Calculated properties

Compound & System & Theory & Remark & Result \\
\hline
clean Ru(0001) & surface Ru atom (bonded to 9 Ru, and to C of the adsorbate; level with the adsorbate-free surface's top heavy atom; one of 6 alike) beside reacted AlMe3 (split into CH3Al (on Ru) and 2 × CH3 (on Ru)), coverage 0.99 per nm² & r2SCAN on r2SCAN+rVV10 geometries & other products may be lower & Ru Bader charge (ground state) 0.06 e; Bader charge on Ru in the core-hole state, including the charge of the hole -0.23 e; highest minus lowest initial-state Ru 3d5/2 core-level shift (CLS) among like atoms 0.09 eV \\
an extra Ru atom in amorphous La2Si2O7 & charge +4, mean over cells' lowest sites & r2SCAN meta-GGA & a learned potential made the glass & Bader partial charge of ruthenium 1.78 e; net magnetic moment (spin) 2 Bohr magnetons \\